DFT results

The Fe_Ga-Li_i complex in wurtzite gallium nitride (P6_3mc, No. 186) (charge +1, spin 5/2, about Cs symmetry, nucleus: Ga with 4 N at 1.94 to 1.95 Å, 3.19 Å from the atom with the most spin) was studied in r2SCAN on HSE06 geometries, where its ⁶⁹Ga quadrupole coupling constant equals -1.13 MHz and its Voronoi spin population of the atom equals 0.011 electrons.
Ir_Ga in monoclinic gallium oxide (charge +1, spin 1/2, on the Ga site with 6 O at a mean 2.00 Å, about Cs symmetry, nucleus: Ga with 6 O at 1.92 to 2.10 Å, 3.1 Å from the atom with the most spin, mean of 2 alike) was studied in DD-PBE0 on HSE06 geometries, where its ⁶⁹Ga quadrupole coupling constant equals 11.7 MHz and its Voronoi spin population of the atom equals -0.001 electrons.